r2SCAN+D3(BJ) gives an atomically thin sheet of uranyl difluoride in R-3m (3 monolayers) a mean nearest-neighbour distance of 2.021 Å, a vertical distance between the top and bottom atoms of 13.78 Å and an average spacing between neighboring layers of 5.142 Å.

PBEsol gives a (311)-oriented slab of elemental silver (about 10 Å thick, with palladium in place of the outermost silver) a mean nearest-neighbour distance of 2.737 Å, a vertical distance between the top and bottom atoms of 7.999 Å and a nearest-neighbor distance between a substituted site and the rest of the film of 2.708 Å.

PBEsol predicts that Co2 Ni1 Pd2 (11-20) in R3m (7.8 Å thick) has a mean nearest-neighbour distance of 2.403 Å, a film thickness (nucleus to nucleus) of 6.840 Å and a shortest interatomic distance of 2.288 Å.

HSE06+D3 predicts that a sheet of HfSnPtSe6 in Cm (1 layer) has a mean nearest-neighbour distance of 2.574 Å, a vertical distance between the top and bottom atoms of 3.182 Å, a lattice parameter a of 3.744 Å and a length of lattice vector b of 18.96 Å.